| Formula | Space group | Case | Method | Remark | Result |
|---|---|---|---|---|---|
| galena (PbS) | - | Ag_Pb, growth conditions chosen to minimise the dopant's formation energy, chemical potentials of -0.12 eV (Ag) and -1.26 eV (Pb) referenced to the elements | r2SCAN+rVV10 with HSE06 band edges | not checked against measurements | defect formation energy at the valence band maximum (q = -1) 0.41 eV; defect formation energy with EF halfway between the VBM and CBM 0.00 eV |
| bare cubic TaN(100), distorted | - | N atom (bonded to H and 2 C, and to Ta of the surface) of intact adsorbed HNMe2, coverage 0.65 per nm² | PBEsol ΔSCF on r2SCAN+rVV10 geometries | not checked against measurements; the thin slab distorts; the surface is metastable, as it has a lower form; the slab is probably too thin, so it may be 0.4 eV off | core-level N 1s binding-energy shift (relative to N bonded to H and 2 C in gaseous HNMe2, after adding the adsorbate-free surface's work function) -0.36 eV |
| SiH3/(CH3)3CN-covered tetragonal MoSi2(112) (Si-terminated, 2.4 (CH3)3CN/nm²) | - | cell cross-section 1.65 nm^2 | rev-vdW-DF2 | - | Bader charge on the adsorbate (net) -0.11 e; work function change upon adsorption, ΔΦ 0.10 eV; highest harmonic vibrational frequency of the adsorbate 2211 cm⁻¹ |
| gaseous B(NMe2) | - | name: (dimethylamido)boron | binary-encounter-Bethe (BEB) theory on Hartree-Fock orbitals with an ωB97M-V threshold | this method missed its lab check | maximum total electron-impact ionization cross section 9.39 Å² |
| hydroxylated (0001) surface of wurtzite ZnO with 5.6 bridging OH groups per nm² | - | N atom (in C5H13InNO; bonded to 3 C) of the adsorbed product of the step O-InMe(dmp)* + H2O → O-In(OH)(dmp)* + CH4 (earlier: InMe2(dmp) binds at O-H and loses Me as CH4; dmp = 3-dimethylaminopropyl), coverage 0.92 × 10¹⁴ cm⁻² | PBEsol ΔSCF on r2SCAN+rVV10 geometries | its lab check passed, but had no case like this; the slab has an unscreened polarization field; the slab's own field lowers the top's lines by roughly 0.2 eV against the substrate's; the product may have lower forms | N 1s BE (vs. E_vac of the adsorbate-free surface, one-point calibration to experiment) 403.27 eV |
| HfO2(-111) (monoclinic, clean surface) | - | one impact of a neutral 50 eV Ar atom, incident at 75° from the normal, on a line that passes 0.52 Å from O at the top and 1.84 Å from Hf 0.9 Å below the top, slab at 0 K, depths below the host's highest atom, negative above it | r2SCAN molecular dynamics | one trajectory, not a mean | projectile depth position (t = 0.8 fs) -2.93 angstrom; projectile depth position (t = 5 fs) -2.76 angstrom; projectile depth position (t = 9.2 fs) -2.59 angstrom; projectile depth position (t = 13.4 fs) -2.42 angstrom; projectile depth position (t = 17.6 fs) -2.25 angstrom; projectile depth position (t = 21.7 fs) -2.08 angstrom |
| GaN, layered hexagonal, buckling suppressed by constraint, cation-site dopants Zn (25%) and Ge (25%) | - | zero stress, one Ga24Zn12Ge12N48 special quasirandom structure (SQS) | r2SCAN+rVV10 | - | effective coordination number of Ga 3.5; mean bond distance of Ga to its bonded neighbours 1.938 angstrom; effective coordination number of Zn 3.5; mean bond distance of Zn to its bonded neighbours 2.003 angstrom; effective coordination number of Ge 3.7; mean bond distance of Ge to its bonded neighbours 1.890 angstrom |
| solute In(OH)F(H2O)-OIn(OH)2(H2O) in liquid H2O | - | prior to attack on the bond marked by the dash | B3LYP-D4/C-PCM | - | interatomic distance r(In-O) for the bond to the departing group 2.131 angstrom |
| 4H-SiC | P63mc | (V_Si + P_Si) complex, one Si(h) and one Si(k) site, total magnetic moment 3 μB in charge state 0 and 2 μB in charge state -1, metastable configuration for charge 0 | HISS | - | total mass-weighted distortion ΔQ (0/-1) 0.85 amu^½ Å; ΔR_max between charge states 0 and -1 0.10 angstrom |
| α-AlF3(11-20) | - | ligand transfer F* + Hhfac → hfac* + HF, which hands hfac to a top Al atom (originally bonded to 5 F), 1.39 nm² cell | r2SCAN+rVV10 | not checked against measurements | adsorption energy E_ads prior to reaction, with negative values for exothermic adsorption -1.89 eV; reaction energy ΔE = E(separated products) − E(separated reactants) -1.33 eV; reaction energy to the adsorbed products, referenced to the separated reactants, excluding desorption -0.95 eV |
| amorphous mixed oxide of indium, gallium and zinc in the atomic proportions 2:1:3 | - | Zn atom (bonded to 4 O at 1.92 to 2.10 Å), melt-quench model no. 7, without defects | r2SCAN meta-GGA | such values missed their lab check; a learned potential made the glass | ⁶⁷Zn quadrupolar coupling constant C_Q 29.0 MHz; electric field gradient asymmetry parameter 0.57 |
| aqueous-phase reaction between S(O)2(OH)(OOH) and SiH(SiH3)(OSiH3)2 forming H2SO4 and Si(OH)(SiH3)(OSiH3)2 | - | 1 M undissociated species in pure water, implicit solvent only | r2SCAN-D4/SMD//B3LYP-D4 | checked against only a few measurements | free energy of reaction ΔGr (T = 25 °C) -461.4 kJ mol⁻¹ |